Computed values

Within hybrid DFT (HSE06), MgCdZn2S4 (space group R3m) (-3.6% uniaxial strain along [11-20]) is found to have a calculated energy band gap of 2.7 eV.
Zn7Se2Te5 (space group C2/m) was studied in DFT-PBEsol, where its calculated energy band gap equals 0.0 eV.
Within MS0, Al1 Ge1 La2 (space group #38) is found to have a calculated energy band gap of 0.0 eV.
Within DFT (LDA), ScAlN2 (space group R3m) (at 12 GPa) is found to have a calculated energy band gap of 3.0 eV.
SnSiGe2 (space group P3m1) was studied in hybrid DFT (HSE06), where its calculated energy band gap equals 0.2 eV.
Within evGW@r2SCAN, Br4 In1 Rb2 Tl1 (space group #10) is found to have a calculated energy band gap of 5.0 eV.
N2 Si1 Zn1 (space group #160) (pressure: 10 GPa) was studied in DSH, where its calculated energy band gap equals 2.6 eV.
Within PBEsol+DMFT, TiZrV2N4 (space group P3m1) is found to have a calculated energy band gap of 0.0 eV.
Within hybrid DFT (HSE06), ordered Sn0.25Ge0.125Si0.625 (space group #156) (remark: doubtful) is found to have a calculated energy band gap of 0.2 eV.
S1 Sc2 Se2 (space group #71) (pressure: 1 GPa) was studied in HSE12, where its calculated energy band gap equals 1.5 eV.
Nb1 S3 Te1 W1 (space group #156) was studied in optB88-vdW, where its calculated energy band gap equals 0.0 eV.
Pd5 Sn1 (space group #5) was studied in DFT (r2SCAN), where its calculated energy band gap equals 0.0 eV.